Task: estimate the EAM (force field) result for AgW$_{7}$(010) [Cmmm] (11.1 Å thick film).
Answer: surface energy 2.29 J/m2

Task: estimate the MS-B86bl result for Ca$_{2}$HfN$_{4}$Ta [P2/m].
Answer: density of states within about 0.4 eV of the Fermi level 0.198 states/eV per atom

Q: What does r2SCAN meta-GGA give for Hg$_{3}$SSe$_{7}$Zn$_{5}$ [Pm]?
A: The lattice constant a is 8.249 Å, the lattice constant b is 4.101 Å and the lattice constant c is 12.36 Å.

Q: What does DFT-LDA give for In$_{4}$MgN$_{8}$Si$_{2}$Zn [Amm2]?
A: The mean electron mass is 0.18 m_e.

Q: What does HSE06 hybrid DFT give for Mo$_{5}$V$_{4}$(110) [C2/m] (7.4 Å thick film)?
A: The density of states within about 0.2 eV of the Fermi level is 0.681 states/eV per atom.

Q: What does BLYP give for PdNiF2 [R-3m]?
A: The density of states within about 0.2 eV of the Fermi level is 0.763 states/eV per atom, the mean Fermi velocity is 1.942 10⁵ m/s, the spin polarisation near the Fermi level is 2.01 % and the largest spin moment on one atom is 1.448 μB.

Task: estimate the HSE06 hybrid DFT result for B$_{2}$TiW [Amm2] (remark: doubtful: it includes the strain energy of another functional's geometry).
Answer: energy of formation -0.87 eV/atom

Task: estimate the DFT (PBEsol) result for CaSe$_{6}$Sr$_{5}$ [P$\bar{6}$2m].
Answer: mean electron mass 0.50 m_e